At the derived from HSE06, and from the study of self-trapping (r2SCAN, with the carrier's self-interaction removed), with any spin-orbit correction level, K15Ga7Al8O28(NH2)F3 (P1) shows a calculated band gap (including any spin-orbit correction) minus the self-trapped hole level depth of 2.97 eV.
At the RPBE level, the Ti3GeN2 (10-10) surface (P63/mmc) (slab: large) shows a ΔE_H (RPBE) of 0.12 eV.
At the the study of a defect (r2SCAN, against HSE06's band edges) level, a P atom occupying a S lattice site in KDyS2 (R-3m) shows an energy of formation of the defect with the Fermi energy at the gap centre, in the growth limit that favours it of 1.29 eV.
According to r2SCANh, Bi8Ga14HfRuO36 (P2) has an atomic volume of 13.2 Å^3/atom.